We ran r2SCAN+D3(BJ) on a sheet of TaWS2Te2 (Cm) (1 layer) and found that its DOS within ~0.2 eV of E$_F$ is 0.544 states/eV per atom.

When the (001) surface of CoPtGeSi (P21) (16.5 Å film) is calculated with revPBE, the DOS within ~0.2 eV of E$_F$ is 0.392 states/eV per atom.